First-principles data

- gaseous AlF, name: aluminium monofluoride: binary-encounter-Bethe (BEB) theory on Hartree-Fock orbitals with an ωB97M-V threshold (remark: this method missed its lab check) maximum total electron ionization cross section σ_max 3.94 Å²
- gaseous PtOCl2, name: dichlorooxoplatinum: binary-encounter-Bethe (BEB) theory on G0W0 levels//ωB97X-D3(BJ) (remark: not checked against measurements; a ground state's spin is unsure) maximum total electron ionization cross section σ_max 13.7 Å², electron kinetic energy at the ionisation cross-section peak (E_peak) 77 eV
- gaseous PO2, name: phosphorus dioxide: binary-encounter-Bethe (BEB) theory on Hartree-Fock orbitals with an ωB97M-V threshold (remark: this method missed its lab check) maximum total electron ionization cross section σ_max 4.98 Å²
- gaseous InH2(SMe), name: dihydrido(methanethiolato)indium: binary-encounter-Bethe (BEB) theory on G0W0 levels//ωB97X-D3(BJ) (remark: this method missed its lab check) maximum total electron ionization cross section σ_max 12.6 Å²
- gaseous B2(OH)4, name: tetrahydroxydiboron: binary-encounter-Bethe (BEB) theory on G0W0 levels//ωB97X-D3(BJ) (remark: this method missed its lab check) maximum total electron ionization cross section σ_max 11.2 Å²
- gaseous SH(OMe), name: hydrido(methoxo)sulfur: binary-encounter-Bethe (BEB) theory on Hartree-Fock orbitals with an ωB97M-V threshold (remark: this method missed its lab check) maximum total electron ionization cross section σ_max 7.96 Å²
- gaseous CuCl(PF3), name: chloro(trifluorophosphine)copper: binary-encounter-Bethe (BEB) theory on G0W0 levels//ωB97X-D3(BJ) (remark: not checked against measurements) maximum total electron ionization cross section σ_max 12.3 Å², electron kinetic energy at the ionisation cross-section peak (E_peak) 106 eV
- gaseous Ni(OH)(dmap), name: (1-dimethylamino-2-propoxo)(hydroxo)nickel: binary-encounter-Bethe (BEB) theory on Hartree-Fock orbitals with an ωB97M-V threshold (remark: not checked against measurements; its ionization threshold is unsure) maximum total electron ionization cross section σ_max 19.7 Å², electron kinetic energy at the ionisation cross-section peak (E_peak) 90 eV
- gaseous TaO2Cl, name: chlorodioxotantalum: binary-encounter-Bethe (BEB) theory on G0W0 levels//ωB97X-D3(BJ) (remark: not checked against measurements) maximum total electron ionization cross section σ_max 11.0 Å², electron kinetic energy at the ionisation cross-section peak (E_peak) 81 eV
- gaseous BH(OtBu), name: (tert-butoxo)hydridoboron: binary-encounter-Bethe (BEB) theory on Hartree-Fock orbitals with an ωB97M-V threshold (remark: this method missed its lab check) maximum total electron ionization cross section σ_max 13.8 Å²
- gaseous InCl(NH2), name: amidochloroindium: binary-encounter-Bethe (BEB) theory on Hartree-Fock orbitals with an ωB97M-V threshold (remark: this method missed its lab check) maximum total electron ionization cross section σ_max 9.73 Å²
- gaseous InH2Me, name: dihydrido(methyl)indium: binary-encounter-Bethe (BEB) theory on Hartree-Fock orbitals with an ωB97M-V threshold (remark: this method missed its lab check) maximum total electron ionization cross section σ_max 8.04 Å²
- gaseous SiH3(StBu), name: (tert-butanethiolato)silane: binary-encounter-Bethe (BEB) theory on G0W0 levels//ωB97X-D3(BJ) (remark: this method missed its lab check) maximum total electron ionization cross section σ_max 20.2 Å²
- gaseous CoO2, name: cobalt dioxide: binary-encounter-Bethe (BEB) theory on G0W0 levels//ωB97X-D3(BJ) (remark: not checked against measurements; a ground state's spin is unsure; spin-contaminated) maximum total electron ionization cross section σ_max 6.61 Å², electron kinetic energy at the ionisation cross-section peak (E_peak) 106 eV
- gaseous MoH2, name: molybdenum dihydride: binary-encounter-Bethe (BEB) theory on G0W0 levels//ωB97X-D3(BJ) (remark: not checked against measurements) maximum total electron ionization cross section σ_max 7.75 Å², electron kinetic energy at the ionisation cross-section peak (E_peak) 60 eV
- gaseous AsI2, name: arsenic diiodide: binary-encounter-Bethe (BEB) theory on Hartree-Fock orbitals with an ωB97M-V threshold (remark: this method missed its lab check) maximum total electron ionization cross section σ_max 14.4 Å²